First-principles data

* Cs2LiSb in Cmcm, no. 63: PBEsol+D3 (remark: doubtful) hole mass (harmonic mean over directions) 2.331 m_e